Simulation summary

r²SCAN+D3(BJ)-ATM gives a Li(Cu) center (site 5 of 5) in AgCu7 [P2/m, No. 10] (1 in 28) a mean density of states in a window of roughly ±0.4 eV centred on E_F of 0.279 states/eV per atom.